Computed values

When tetragonal Li4AgCl5(100) surface (space group I4/mmm) (5.6 Å thick layer) is calculated with hybrid DFT (HSE06), the electron affinity is 2.9 eV.
When orthorhombic Nb3V2N5(010) surface (space group Amm2) (21.4 Å thick layer) is calculated with DFT (PBE) (remark: doubtful: it includes the strain energy of another functional's geometry), the surface energy is 3.0 J/m2.